We ran SevenNet-0 (machine-learned potential) on Al2SnTe (No. 122) and found that its lowest zone-centre optic mode frequency (negative when imaginary) is 60.86 cm-1.

We ran PBEsol on SnTe2 (No. 164) and found that its lowest zone-centre optic mode frequency (negative when imaginary) is 104.9 cm-1.

We ran PBEsol on CaSnC2O6 (No. 148) and found that its lowest zone-centre optic mode frequency (negative when imaginary) is 29.56 cm-1, its mean high-frequency relative permittivity is 3.634, its zero-frequency electronic refractive index (directional average) is 1.906 and its n_e − n_o is -0.298.

When TiW4Si3C8 (P3m1) is calculated with PET-MAD-S 1.6 (machine-learned potential), the lowest zone-centre optic mode frequency (negative when imaginary) is 41.72 cm-1.